Calculated properties

orthorhombic NaLi3AgCl3Br2 (space group Imm2) / DFT (PBEsol) / average ε_∞: 3.483 / zero-frequency electronic refractive index (directional average): 1.866
SiGeC2 (space group P-4m2) / DFT (PBE) / average ε_∞: 7.575 / zero-frequency electronic refractive index (directional average): 2.752
monoclinic Lu4S5O (space group C2) / r2SCAN meta-GGA / average ε_∞: 5.685 / zero-frequency electronic refractive index (directional average): 2.384
monoclinic ordered Na2Mg0.5Cd0.5Cl4 (space group P2/m) / DFT (PBEsol) / average ε_∞: 2.879 / zero-frequency electronic refractive index (directional average): 1.697
rhombohedral LiCa3MgB3N6 (space group R-3m) / r2SCAN meta-GGA / average ε_∞: 4.161 / zero-frequency electronic refractive index (directional average): 2.040 / n_e − n_o: -0.033
rhombohedral ScBiGa2O6 (space group R3) / DFT (PBEsol) / average ε_∞: 5.587 / zero-frequency electronic refractive index (directional average): 2.364 / n_e − n_o: -0.048
triclinic Y5In3O12 (space group P1) / DFT (PBEsol) / average ε_∞: 4.604 / zero-frequency electronic refractive index (directional average): 2.146
cubic ordered AlAs0.25P0.75 (space group P-43m) / revPBE+D3(BJ) (remark: doubtful) / average ε_∞: 8.236 / zero-frequency electronic refractive index (directional average): 2.870
orthorhombic ordered Mg0.5Hg0.5Se0.25S0.75 (space group Fmm2) / DFT (PBEsol) (remark: doubtful) / average ε_∞: 6.869 / zero-frequency electronic refractive index (directional average): 2.621
tetragonal ordered LiBr0.5Cl0.5 (space group P4/mmm) / DFT (PBE) / average ε_∞: 3.173 / zero-frequency electronic refractive index (directional average): 1.781 / n_e − n_o: -0.008
K3NaTeSO8 (space group P3m1) / DFT (PBEsol) / average ε_∞: 2.584 / zero-frequency electronic refractive index (directional average): 1.607 / n_e − n_o: 0.013
orthorhombic ordered K0.5Rb0.5Mg2AsS (space group C222) / DFT (PBE) (remark: doubtful) / average ε_∞: 5.582 / zero-frequency electronic refractive index (directional average): 2.362
orthorhombic ordered Ba0.5Sr0.5FCl (space group Imma) / DFT (PBE) / average ε_∞: 2.895 / zero-frequency electronic refractive index (directional average): 1.702
orthorhombic CsO (space group Immm) / DFT (PBEsol) / average ε_∞: 3.289 / zero-frequency electronic refractive index (directional average): 1.814
rhombohedral GaInS3 (space group R-3) / DFT (PBEsol) (remark: doubtful) / average ε_∞: 10.28 / zero-frequency electronic refractive index (directional average): 3.206
monoclinic Cs2SnBrCl2I3 (space group Cm) / DFT (PBE) (remark: doubtful) / average ε_∞: 3.551 / zero-frequency electronic refractive index (directional average): 1.884
tetragonal Li2PtH4 (space group I4/mmm) / DFT (PBEsol) / average ε_∞: 4.815 / zero-frequency electronic refractive index (directional average): 2.194
SrPbHfTiO6 (space group Pmm2) / DFT (PBEsol) / average ε_∞: 5.720
monoclinic Mg4Zn2S3Te3 (space group Cm) / r2SCAN meta-GGA / average ε_∞: 5.106 / zero-frequency electronic refractive index (directional average): 2.260
rhombohedral K4ZnAs2 (space group R-3m) / DFT (PBE) (remark: doubtful) / average ε_∞: 5.096
α-LiAlO2 / DFT (PBEsol) / average ε_∞: 3.113 / zero-frequency electronic refractive index (directional average): 1.764 / n_e − n_o: -0.053 [experimental value: LiAlO2 (orthorhombic, Pna21): refractive index = 1.604 (at 589 nm, least principal value)]
rhombohedral NaLiGeTeO6 (space group R3) / DFT (PBEsol) / average ε_∞: 3.300 / zero-frequency electronic refractive index (directional average): 1.817 / n_e − n_o: -0.236
HfSnO4 (space group P-4m2) / DFT (PBEsol) / average ε_∞: 5.256 / zero-frequency electronic refractive index (directional average): 2.293
monoclinic SnGe2O6 (space group C2) / DFT (PBEsol) / average ε_∞: 3.380 / zero-frequency electronic refractive index (directional average): 1.838